First-principles data

CsNiMnCl6 (C2, monoclinic) by r2SCAN+U+rVV10 → magnetic moment 0.00 Bohr magnetons per atom